Simulation summary

| formula | space group | theory | result |
|---|---|---|---|
| GeS3Sc2Te | Imm2 | MACE-MPA-0 (machine-learned potential) | highest Γ-point phonon frequency of the simulation cell 324.8 cm-1 |
| Si7Ge | P-43m | PET-MAD-S 1.6 (machine-learned potential) | highest Γ-point phonon frequency of the simulation cell 498.4 cm-1; mixing energy relative to Si and Ge in the Fd-3m structure 0.623 meV atom⁻¹ |
| Ge2O6Ti | C2 | PBE | highest Γ-point phonon frequency of the simulation cell 928.8 cm-1; GeO2–TiO2 mixing energy (P3221 endmembers as reference) -3.679 meV atom⁻¹ |
| AlBiLaO6Sc | I-4 | SevenNet-0 (machine-learned potential) | highest Γ-point phonon frequency of the simulation cell 707.1 cm-1 |
| Ga2PAs | P3m1 | PET-OMat-S (machine-learned potential) | highest Γ-point phonon frequency of the simulation cell 340.7 cm-1 |
| CaAu2O4 | I41/a | revPBE | highest Γ-point phonon frequency of the simulation cell 575.1 cm-1 |
| ordered Na0.5Li0.5TaO3 | R3 | r²SCAN | highest Γ-point phonon frequency of the simulation cell 799.5 cm-1; LiTaO3–NaTaO3 mixing energy (R-3 endmembers as reference) 8.687 meV atom⁻¹ |
| CuAu-I Al0.5Ga0.5As | - | PBE | highest Γ-point phonon frequency of the simulation cell 358.0 cm-1; AlAs–GaAs mixing energy (F-43m endmembers as reference) 3.633 meV atom⁻¹ |
| barium strontium lead oxide (BaSr2PbO) | P4/mmm | PBE | highest Γ-point phonon frequency of the simulation cell 226.8 cm-1; Ba3PbO–Sr3PbO mixing energy (Pm-3m endmembers as reference) 20.58 meV atom⁻¹ |
| CuAu-ordered InGaSb2 | P-4m2 | WC | highest Γ-point phonon frequency of the simulation cell 204.5 cm-1; InSb–GaSb mixing energy (F-43m endmembers as reference) 14.28 meV atom⁻¹ |
| silicon-I | - | SCAN | highest Γ-point phonon frequency of the simulation cell 521.2 cm-1 |
| calcium yttrium selenide (CaY2Se4) | P2/m | r²SCAN | highest Γ-point phonon frequency of the simulation cell 234.7 cm-1 |